transition state for the gas-phase protolysis reaction Ni(CH₂CHCH₂)₂ + CH₃CH₂OH → Ni(CH₂CHCH₂)(CH₃CH₂O) + CH₃CHCH₂, on the singlet potential energy surface / ωB97X-D3(BJ) / Ni···C separation in the bond undergoing cleavage 2.09 Å / MBO of the breaking Ni–C bond 0.78 / H···O separation in the bond undergoing cleavage 1.25 Å / MBO of the breaking H–O bond 0.37 / length of the forming Ni–O bond 1.88 Å / Mayer bond order of the forming Ni-O bond 0.51
ZnTe (space group F-43m), in tension along [110], other stresses relaxed / r²SCAN / energy relative to the unstrained structure at 1% tensile strain 0.7 meV atom⁻¹ / energy relative to the unstrained structure at 2.5% tensile strain 3.8 meV atom⁻¹ / energy relative to the unstrained structure at 5% tensile strain 14.0 meV atom⁻¹ / energy relative to the unstrained structure at 7.5% tensile strain 29.6 meV atom⁻¹ / energy relative to the unstrained structure at 10% tensile strain 49.6 meV atom⁻¹ / energy relative to the unstrained structure at 12.5% tensile strain 73.1 meV atom⁻¹
Si vacancy defect near the (111) Si/SiO₂ interface, 8.0 Å inside the Si as measured from interface 1, site with 4 bonds to Si, EF = 0 (VBM of Si), relative to elemental Si / HSE (remark: one site in one model; a nearby site is lower; a lower state of another sort isn't counted; not checked against measurements) / formation energy, charge state -1 4.90 eV
clean Si₀.₅Ge₀.₅(100)-p(2×2) with buckled dimers, etch step (*Ge)(*Si)(*SiI)GeI → (*Ge)(*Si)GeI2 + *Si (I moving from its neighbour; once the site has reacted with 1 I2), simulation cell of 1.22 nm² / r²SCAN+rVV10 (remark: one random arrangement of the alloy; other bonds change too; the saddle covers only a later part of the step) / zero-point correction to the activation barrier -0.02 eV